Hf5ZrRu6 [Cmmm], (010) surface, 13.6 Å film; DFT-PBEsol; surface formation energy: 2.55 J m⁻²
AlAg (001) surface [Fd-3m, no. 227], film 10.0 angstroms in thickness; DFT-PBEsol; surface formation energy: 1.19 J m⁻²
ScKSe₂ (11-20) surface [R-3m, no. 166], film 7.9 angstroms in thickness; DFT-HSE06; surface formation energy: 0.47 J m⁻²
V3CrAl2C2 [P3m1], (11-20) surface, 7.2 Å film; SevenNet-l3i5 (machine-learned potential); surface formation energy: 2.78 J m⁻²
ScSrAs (100) surface [P4/nmm, no. 129], film 6.4 angstroms in thickness; DFT-PBEsol; surface formation energy: 0.86 J m⁻²
Nb₂B₃ (001) surface [Cmcm, no. 63], film 4.7 angstroms in thickness; DFT-HSE06 (remark: doubtful: it includes the strain energy of another functional's geometry); surface formation energy: 3.44 J m⁻²
Nb₂Ta₂CN (11-20) surface [P3m1, no. 156], film 4.7 angstroms in thickness; DFT-r2SCAN; surface formation energy: 3.09 J m⁻²
Ca₂PN₃ (001) surface [Cmce, no. 64], film 16.8 angstroms in thickness; DFT-r2SCAN; surface formation energy: 1.27 J m⁻²